Calculated properties

Mg2FeNi5B2 (P4/mbm) | r²SCAN | site-resolved magnetic moment (Fe): 3.05 μ_B
AgGe2SbTe4 (Fmm2) | r²SCAN+rVV10 | DOS at the Fermi level (SOC included): 0.01 per eV per atom
RaSr3Mn4O12 (P-6m2) | HSE | computed energy band gap: 3.46 eV
Tm5Si3C (P63/mcm) | r²SCAN | ε″ (interband, 3 eV): 12 | ε″ (interband, 5 eV): 7.6
Cs2GeSe2S (C2/m) | r²SCAN+SOC | energy separation of the spin-split valence bands: 0.00 meV | valence-band spin-splitting constant: 0.00 eV Å | spin-orbit-induced spin splitting in the conduction band: 0.00 meV | spin-splitting coefficient α for conduction electrons: 0.00 eV Å
C3H9Al3NO14P3 (Cc) | r²SCAN+rVV10 | n-type DOS effective mass: 9.8 m₀ | effective conduction band density of states (300 K): 7.7e+20 cm⁻³ | splitting between the lowest and second-lowest conduction bands: 0.00 eV | effective mass of a hole (m*h): 20 m₀ | density-of-states mass md* for holes: 12 m₀ | 300 K effective density of valence-band states NV: 1e+21 cm⁻³
Sc6BiP2S3 (C2/m) | r²SCAN | single-crystal elastic constant C11: 181 GPa | single-crystal elastic constant C12: 40.8 GPa | single-crystal elastic constant C13: 43.6 GPa | single-crystal elastic constant C22: 167 GPa | single-crystal elastic constant C23: 64.3 GPa | single-crystal elastic constant C33: 161 GPa
Ba2Ag2Te3 (C2/m) | r²SCAN+rVV10 | atomic volume: 33.0 Å³/atom
Pt5AgP (P4/mmm) | r²SCAN | bulk resistivity times mean free path along the axis where the product is largest: 9.41 ×10⁻¹⁶ Ω m²
Y2ZnGa (P4/mmm) | r²SCAN | plasma frequency ωp: 3.78 eV | rms Fermi velocity ⟨v_F²⟩^(1/2): 4.59 ×10⁵ m/s | resistivity–mean free path product (ρλ): 17.9 ×10⁻¹⁶ Ω m² | lowest plasma frequency ωp: 3.46 eV | max. plasma freq.: 3.93 eV | ρλ product along the best axis: 16.0 ×10⁻¹⁶ Ω m²
Sr2MgGa2 (C2/m) | r²SCAN | 4s orbital population per Ga atom (occupied states): 1.5 | occupied Ga 4s band center relative to the Fermi level: -5.94 eV | 4p orbital population per Ga atom (occupied states): 3.2 | occupied Ga 4p band center relative to the Fermi level: -1.44 eV
FeSbO4 (Cmmm) | r²SCAN+U | 2p orbital population per O atom (occupied states): 5.1 | mean energy of the filled oxygen 2p states measured from the valence band edge: -2.77 eV
K2AgZnBr5 (Cmc21) | r²SCAN+rVV10 | splitting of the top two valence bands: 0.00 eV
Ta2MoSe4S2 (P3m1) | r²SCAN+rVV10 | magnitude of the spin contribution to the tantalum magnetic moment in the presence of SOC: 0.32 μ_B | net μ_spin (SOC): 1.33 μB per formula unit
SrMg5Ni2 (Immm) | r²SCAN | Fermi-level DOS projected onto Sr 4d orbitals (per eV per Sr atom): 0.96 | Fermi-level DOS projected onto Ni 3d orbitals (per eV per Ni atom): 0.56
CsRb2ScI6 (R3) | r²SCAN+rVV10 | computed lowest direct energy gap with spin–orbit effects: 2.72 eV
NaNbOCl4 (C2) | r²SCAN+rVV10 | ⟨q_Bader⟩(Na): 0.91 e | ⟨q_Bader⟩(Nb): 2.61 e | ⟨q_Bader⟩(O): -1.07 e | ⟨q_Bader⟩(Cl): -0.61 e
Pd3Au3InAl2 (P-62m) | r²SCAN | optical reflectivity R at 450 nm: 52 % | optical reflectivity R at 550 nm: 60 % | optical reflectivity R at 633 nm: 65 % | optical reflectivity R at 650 nm: 66 %
Sr8RhAg2 (C2/m) | r²SCAN+rVV10 | plasma frequency ωp: 1.72 eV | rms Fermi velocity ⟨v_F²⟩^(1/2): 3.19 ×10⁵ m/s | resistivity–mean free path product (ρλ): 58.1 ×10⁻¹⁶ Ω m² | lowest plasma frequency ωp: 1.65 eV | max. plasma freq.: 1.80 eV | ρλ product along the best axis: 54.3 ×10⁻¹⁶ Ω m²
C11H18INO (P-1) | r²SCAN+rVV10 | 2p orbital population per C atom (occupied states): 2.9 | mean energy of the filled carbon 2p states measured from the valence band edge: -5.23 eV | 1s orbital population per H atom (occupied states): 0.6 | mean energy of the filled hydrogen 1s states measured from the valence band edge: -5.72 eV | 2p orbital population per O atom (occupied states): 4.7 | mean energy of the filled oxygen 2p states measured from the valence band edge: -4.31 eV
Ba2Eu2BiAsO (I4mm) | r²SCAN+rVV10 | computed band gap including spin-orbit coupling: 0.00 eV
Sr2AgBi2 (C2/m) | r²SCAN+rVV10 | optical reflectivity R at 450 nm: 37 % | optical reflectivity R at 550 nm: 41 % | optical reflectivity R at 633 nm: 46 % | optical reflectivity R at 650 nm: 46 %
ScAuGa (Pnma) | r²SCAN | 4p orbital population per Ga atom (occupied states): 2.8 | occupied Ga 4p band center relative to the Fermi level: -3.03 eV
RhPtZn (Pm) | r²SCAN | average interband ε₂ between 800 and 2500 nm: 54